compound & system & method & remark & orientationally averaged static dielectric constant, clamped cell & ε$_{min}$^S (static, smallest principal value) & median principal value of the static relative permittivity tensor, constant strain & maximum principal static dielectric constant, strain-clamped \\
\hline
lead-doped tetragonal HfO$_{2}$ (space group P42/nmc) with Pb on 9.38% of its cation sites and compensating vacancies on 4.69% of its O sites & no applied stress, one SQS realization with cell contents Hf$_{29}$Pb$_{3}$O$_{61}$ & r²SCAN & the same calculation in r2SCAN+rVV10 missed its lab check; the tetragonal cell is distorted, and is tetragonal only on average & 28.6 & 23.9 & 29.4 & 32.6 \\